Computed values

[PBEsol ΔSCF on r2SCAN+rVV10 geometries] clean (010)-oriented NiSi surface (Pnma convention, b shorter than a and c), O atom (bonded to H and C, and to Si of the surface) of intact adsorbed tBuOH, at a coverage of 0.89/nm² (remark: not checked against measurements; the thin slab distorts; the surface is metastable, as it has a lower form): core-level O 1s binding-energy shift (relative to O bonded to H and C in gaseous tBuOH, after adding the adsorbate-free surface's work function) = 0.07 eV
[LC-ωPBE-D3(BJ)/SMD//B3LYP-D4] HF-mediated Al–O bond scission in the Al₂O₃ model cluster AlF₂(H₂O)-OAl(OH)₂(H₂O) in water, 3 extra explicit H2O, [etchant] = 1 M, incoming ligand coordinates to the metal first (remark: this method missed its lab check; includes the metal's uptake of water; the metal may hold too few waters; forms with a further bridge, which can be much lower, were left out): ΔG of the reactant complex vs. separated reactants (25 °C) = -36.0 kJ mol⁻¹, G(TS1) − G(separated reactants) for Al–F formation at 25 °C = -5.2 kJ mol⁻¹, Gibbs free energy of the intermediate (bond intact, new non-water ligand on the metal) relative to the separated reactants at 25 °C = -51.6 kJ mol⁻¹, Gibbs free energy change ΔG on going from the separated reactants to the second TS (Al–O scission) at 25 °C = -13.6 kJ mol⁻¹, G_rel of the product complex (25 °C, reference: infinitely separated reactants) = -36.6 kJ mol⁻¹
[r2SCAN+rVV10] otherwise H-covered Si(001)-2×1, band of the Si-H stretch of SiH bonded to Cl and two Si (one mode per cell) at the reacting site before the step Cl* + H* → HCl(g) (with one atom from each of two neighbouring top atoms that aren't dimerised (SiH-Cl and SiH-H); each site atom also has an outer H), 2.4 nm² cell (remark: not checked against measurements): infrared intensity per cell for polarization perpendicular to the surface = 0.3 km/mol
[r2SCAN + T-matrix] 3C-silicon carbide, interstitial arsenic, net charge +5 e (remark: not checked against measurements; the defect's scattering is probably a little low; a charged defect's resonance can depend on the cell's size): lowest resonance frequency of phonon scattering from scattering phase shifts, sharp and broad resonances alike = 6.8 THz